Compound  Space group  System  Functional  Calculated band-gap energy [eV]
FeIr8 intermetallic  I4/mmm, #139  +1% biaxial strain in the (001) plane  HSE  0.00
Hf2SnSSe5  P3m1, #156  -  r²SCAN50  3.20
Ta7In intermetallic  Cmmm, #65  at 6 GPa  HSE  0.00
InSbTe2  C2/m, #12  at 4 GPa  WC  0.00